DFT results

At the DFT-r2SCAN level, an O atom (bonded to 2 Ga and 1 Zn; 2.79 Å from the defect) at interstitial H (charge -1; as H on metal; nearest metals Ga at 1.5 Å, Zn at 2.2 Å, Ga at 2.7 Å, Ga at 3.2 Å and Zn at 3.7 Å) in amorphous ternary oxide containing gallium and zinc in a mole ratio of 2 to 1 (remark: not checked against measurements; a learned potential made the glass; usually not the lowest form at this charge; without the cell's charged background, about 0.2 eV higher per unit of positive charge; with the core hole its sign may differ) shows an initial-state contribution to the O 1s binding energy shift from the average over O atoms in the defect-free film of 0.11 eV and an O 1s binding energy shift in the initial-state approximation, relative to the same atom without the defect of -0.24 eV.
According to DFT-r2SCAN, an O atom (bonded to 3 In and 1 Ga; 3.54 Å from the defect) at interstitial H (charge +1; as a hydroxyl; nearest metals In at 2.3 Å, In at 2.6 Å, In at 2.7 Å, In at 2.7 Å and Ga at 3.0 Å) in amorphous In-Ga oxide (In:Ga = 2:1) (remark: not checked against measurements; a learned potential made the glass; without the cell's charged background, about 0.2 eV higher per unit of positive charge; with the core hole its sign may differ) has an initial-state contribution to the O 1s binding energy shift from the average over O atoms in the defect-free film of 0.29 eV and an O 1s binding energy shift in the initial-state approximation, relative to the same atom without the defect of 0.08 eV.
At the DFT-r2SCAN level, an O atom (bonded to 3 Ga; 3.73 Å from the defect) at interstitial H (charge +1; as a hydroxyl; nearest metals Ga at 2.3 Å, Ga at 2.8 Å, Ga at 2.9 Å, Zn at 2.9 Å and Ga at 3.1 Å) in amorphous Ga-Zn oxide (Ga:Zn = 5:1) (remark: not checked against measurements; a learned potential made the glass; without the cell's charged background, about 0.2 eV higher per unit of positive charge; with the core hole its sign may differ) shows an initial-state contribution to the O 1s binding energy shift from the average over O atoms in the defect-free film of 0.91 eV and an O 1s binding energy shift in the initial-state approximation, relative to the same atom without the defect of 0.16 eV.
At the DFT-r2SCAN level, an O atom (bonded to 3 In and 1 Zn; 3.01 Å from the defect) at interstitial H (charge -1; as a hydroxyl; nearest metals Zn at 2.4 Å, In at 2.5 Å, In at 2.5 Å, Ga at 2.7 Å and Ga at 2.7 Å) in amorphous In-Ga-Zn oxide (In:Ga:Zn = 2:3:1) (remark: not checked against measurements; a learned potential made the glass; metals trap two of the electrons, and in HSE06 such forms are almost never as stable as charge +1; without the cell's charged background, about 0.2 eV higher per unit of positive charge; with the core hole its sign may differ) shows an initial-state contribution to the O 1s binding energy shift from the average over O atoms in the defect-free film of -0.46 eV and an O 1s binding energy shift in the initial-state approximation, relative to the same atom without the defect of -0.20 eV.
At the DFT-r2SCAN level, an O atom (bonded to 3 In and 1 Ga; 3.76 Å from the defect) at an O vacancy (charge +2; the missing O was bonded to 1 In and 2 Ga; nearest metals In at 2.1 Å, Ga at 2.2 Å, Ga at 2.4 Å, Ga at 3.0 Å and Ga at 3.7 Å) in amorphous ternary oxide containing indium and gallium in a mole ratio of 1 to 2 (remark: not checked against measurements; a learned potential made the glass; includes a lasting rearrangement of the glass; without the cell's charged background, about 0.2 eV higher per unit of positive charge; with the core hole its sign may differ) shows an initial-state contribution to the O 1s binding energy shift from the average over O atoms in the defect-free film of -0.39 eV and an O 1s binding energy shift in the initial-state approximation, relative to the same atom without the defect of -0.12 eV.